Calculated properties

## Ta<sub>3</sub>W<sub>2</sub> intermetallic in I4/mmm, tetragonal
BLYP results
calculated E<sub>g</sub>: 0.00 eV

## lead cadmium tin selenide (PbCdSn<sub>2</sub>Se<sub>4</sub>) in Cmmm, orthorhombic
r²SCAN results
calculated E<sub>g</sub>: 0.00 eV

## ordered In<sub>0.375</sub>Al<sub>0.625</sub>P<sub>0.125</sub>As<sub>0.875</sub> in Pm, monoclinic
SCAN+rVV10 results
calculated E<sub>g</sub>: 1.41 eV

## Pb4SnSe5 in R-3m, at 1.5 GPa
HSE06 results
calculated E<sub>g</sub>: 0.40 eV

## C<sub>10</sub>H<sub>16</sub>N<sub>2</sub>O<sub>2</sub> in P-1, triclinic
HSE06+D3(BJ) results
calculated E<sub>g</sub>: 4.21 eV

## ordered Ga<sub>0.5</sub>Al<sub>0.5</sub>Te<sub>0.375</sub>Se<sub>0.125</sub>S<sub>0.5</sub> in P3m1, trigonal, -4.5% uniaxial strain along [11-20], other dimensions held
r2SCAN+D3(BJ) results
calculated E<sub>g</sub>: 0.59 eV

## ordered Mg<sub>0.5</sub>Zn<sub>0.5</sub>Se in Pmc2<sub>1</sub>, orthorhombic
rSCAN results
calculated E<sub>g</sub>: 2.45 eV

## MgMnIrPt intermetallic in F-43m, cubic
LDA results
remark: not the ground state
calculated E<sub>g</sub>: 0.00 eV

## calcium tin sulfide (CaSnS<sub>2</sub>) in P4/mmm, tetragonal
HSE06 results
calculated E<sub>g</sub>: 0.00 eV

## C<sub>2</sub>H<sub>2</sub>N<sub>2</sub>O in Pnma, orthorhombic, at 1 GPa
evGW0@r2SCAN results
calculated E<sub>g</sub>: 7.67 eV

## La4NiO8 in Cmmm
LDA results
calculated E<sub>g</sub>: 0.61 eV

## ordered In<sub>2.5</sub>Al<sub>0.5</sub>N<sub>2</sub>P in P3m1, trigonal
SCAN results
calculated E<sub>g</sub>: 0.00 eV

## Sc2Al2B3N7 in Imm2, on the lattice of Ga2Al2B3N7
HSE06 results
calculated E<sub>g</sub>: 2.46 eV

## BaAu intermetallic in Pnma, orthorhombic, +1.5% uniaxial strain along [010]
LDA results
calculated E<sub>g</sub>: 0.00 eV

## Cd2Hg2SeTe3 in P3m1
LDA results
calculated E<sub>g</sub>: 0.00 eV

## cinnabar-type HgSe, at 0.5 GPa
r2SCAN+D3(BJ) results
calculated E<sub>g</sub>: 0.97 eV
measured: HgSe (F-43m) at ambient pressure: band gap 0.0 eV (zero-gap material)